Crystal & Space group & System & Method & Remark & Result \\
\hline
zinc-blende indium arsenide & F$\bar{4}$3m & Sc substituting for In, neutral, defect concentration 1 × 10²⁰ cm⁻³ & PBEsol (partly with r²SCAN force constants) + T-matrix and Boltzmann transport & the same calculation in r2SCAN missed its lab check; the host's gap nearly or wholly closes in this functional & relative reduction in κ$_{ph}$ (300 K) 41 %; added lattice thermal resistivity Δ(1/κ$_{L}$) at room temperature 34 m K/kW \\
Ga dangling bond back-bonded to three N atoms near the interface of Si$_{3}$N$_{4}$ on the polar faces of Al$_{0.25}$Ga$_{0.75}$N & - & 0.6 Å into the Al0.25Ga0.75N from interface 1, the metal face, (0001), of Al0.25Ga0.75N against Si3N4, total charge 0, reaction: Ga-H + H′2 → Ga-H′ + HH′ & r²SCAN + harmonic transition-state theory & one path at one site in one model; the bonds that change differ from those named; only H's modes are counted; no tunnelling; not checked against measurements & deuterium kinetic isotope effect (k$_{H}$/k$_{D}$) on the forward rate constant at 125 °C 1.1; deuterium kinetic isotope effect (k$_{H}$/k$_{D}$) on the forward rate constant at 400 °C 1.2; KIE (k$_{H}$/k$_{D}$) of the reverse reaction at 125 °C 1.1; KIE (k$_{H}$/k$_{D}$) of the reverse reaction at 400 °C 1.2 \\
beta-Ga2O3 & C2/m & Sn on Ga's site next to interstitial O, charge -1, on the O site with 3 Ga at 1.84 to 1.94 Å and the Ga site with 6 O at 1.94 to 2.07 Å & r2SCAN meta-GGA & - & Bader charge of one O atom 1.2 Å from the defect center -1.29 e; Bader charge of one O atom 1.3 Å from the defect center -1.31 e; Bader charge of one Ga atom 1.9 Å from the defect center 1.95 e; Bader charge of one Ga atom 2.5 Å from the defect center 1.97 e; Bader charge of one O atom 2.6 Å from the defect center -1.32 e; average net Bader charge of 3 oxygen atoms at a distance of 2.7 Å from the defect centre -1.30 e \\
amorphous InGaZnO4 & - & O atom (bonded to 2 In, 1 Ga and 1 Zn; 3.74 Å from the defect) at an O vacancy holding two H (charge +2; as one H on metal and a hydroxyl; the missing O was bonded to 3 In and 1 Zn; nearest metals Zn at 1.7 Å, In at 2.2 Å, In at 2.3 Å, In at 2.5 Å and Zn at 3.0 Å) & HSE06 on r²SCAN geometries & such values missed their lab check; a learned potential made the glass & ¹⁷O C_Q 1.20 MHz \\
Al(CH$_{3}$CH(CH$_{2}$)CH$_{3}$)2(ad) + ScBr$_{3}$(ad) → Al(CH$_{3}$CH(CH$_{2}$)CH$_{3}$)2Br(ad) + ScBr$_{2}$(ad) on Al$_{3}$Sc(111) (Al/Sc-terminated) & - & - & optB88-vdW//rev-vdW-DF2 & the same calculation in rev-vdW-DF2 missed its lab check; no saddle was found on the path & ΔE$_{max}$ of the proposed path vs. separately adsorbed reactants 0.90 eV \\
CH$_{3}$C* → CH$_{3}$* + C* on Ni/Si-terminated NiSi(111) & - & - & harmonic transition-state theory on r²SCAN+rVV10//rev-vdW-DF2 & the same calculation in rev-vdW-DF2 missed its lab check on barriers; the surface itself rearranges & base-10 logarithm of the per-site reverse rate constant in s⁻¹ at 300 °C and unit coverages -9.8 \\
gas-phase reaction MoO2Cl2(OH2) → MoO2Cl2 + H2O & - & - & a collision-limit estimate on ωB97M-V//PBE0-D3(BJ) & not checked against measurements; at the collision or kT/h limit & log10 of an upper bound on the high-pressure rate constant in s⁻¹ at 200 °C 13.0 \\
O vacancy near the HfO$_{2}$/SiO$_{2}$/Si$_{0.75}$Ge$_{0.25}$(001) interface (Si$_{0.75}$Ge$_{0.25}$ strained to Si) & - & 0.3 Å into the Si0.75Ge0.25 from interface 1, the upper (001) face of Si0.75Ge0.25 against SiO2, total charge 0, reaction: Si-Si + NH3 → Si-NH2 + H-Si & HSE06 hybrid DFT & one path at one site in one model; not checked against measurements & E$_{TS}$ − E$_{IS}$ 3.82 eV; activation energy for the reverse reaction, E$_{a}$,r 1.36 eV; ΔE$_{rxn}$ 2.46 eV \\